ScCrH₂ (scandium chromium hydride) [#47] (+2% [001] uniaxial strain) was studied in GGA-PBE, where its magnetic moment equals 0.55 μ_B/atom.